Task: estimate the r²SCAN result for Ge substituting for Si in Hf3IrAl3Si2 (P31m) (1 in 6).
Answer: lattice parameter a 6.579 Å, cell length c 3.973 Å, average distance from the dopant site to its 9 nearest neighbors 2.755 Å and atomic volume change ΔΩ/Ω_0 0.548 %

Task: estimate the HSE06 result for chromium replacing tungsten in tetragonal Ti₃WAl₂ (P4/mmm, No. 123) (1 in 4).
Answer: density of states N(E) averaged over approximately E_F ± 0.4 eV 0.426 states/eV per atom

Task: estimate the MGGAC result for Au substituting for Mg in MgLaSn2 (I-42m) (1 in 8).
Answer: density of states N(E) averaged over approximately E_F ± 0.4 eV 0.282 states/eV per atom

Task: estimate the HSE06+D3(BJ) result for an isolated sheet of monoclinic ordered Hf₀.₅Zr₀.₅SeTe (Pm, No. 6) (2 layers) (remark: doubtful: this k-mesh is coarse for a metal).
Answer: ionization potential 5.13 eV

Q: What does LDA give for orthorhombic ordered MgSn₀.₅Si₀.₅N₂ (P222₁, No. 17)?
A: The calculated largest gap near E_F is 2.277 eV and the calculated E_gap (HOMO-LUMO) is 2.277 eV.

Task: estimate the HSE06 result for tetragonal Sc₂Ti₂Sn₂O(100) (I4/mmm, No. 139) (6.2 Å film).
Answer: calculated energy gap 0.00 eV

Q: What does GGA-PBEsol give for monoclinic Zr₂VTe₄(110) (C2/m, No. 12) (11.2 Å film)?
A: The density of states N(E) averaged over approximately E_F ± 0.2 eV is 0.617 states/eV per atom, the DOS spin polarization near E_F is 27.66 % and the maximum local spin moment is 2.274 μ_B.

Task: estimate the BEEF-vdW result for rhombohedral Cs₃Rb₂AuBiSb (R3m, No. 160) (remark: doubtful).
Answer: hole effective mass (harmonic mean over directions) 1.117 m0

Task: estimate the GGA-PBEsol result for the (001) surface of Ti2Au (I4/mmm) (16.7 Å film).
Answer: surface formation energy 2.90 J m⁻²

Task: estimate the mBEEF result for Co3Ni3Cu (P63/m).
Answer: magnetic moment 1.11 μB per atom

Task: estimate the HSE06 result for the (100) surface of Mg3ZnAl (C2/m) (10.4 Å film).
Answer: calculated energy gap 0.00 eV

Task: estimate the GGA-PBEsol result for the (110) surface of CoPt3 (Pmmm) (8.8 Å film).
Answer: E_vac − E_F 5.57 eV

Task: estimate the r²SCAN+D3(BJ)+SOC result for orthorhombic Sr₃Mg₂Au₃Sn (Amm2, No. 38) (remark: doubtful: it includes the strain energy of another functional's geometry).
Answer: formation enthalpy -0.68 eV atom⁻¹

Task: estimate the r²SCAN+SOC result for monoclinic Nb₄VC₅(110) (C2/m, No. 12) (8.8 Å film).
Answer: E_vac − E_F 3.51 eV

Task: estimate the GGA-PBEsol result for HfTa2Al2 (P4/mbm).
Answer: cell volume per atom 17.4 A^3/atom

Task: estimate the GGA-PBEsol result for RuCo4Ni3 (Pmm2).
Answer: formation enthalpy 0.07 eV atom⁻¹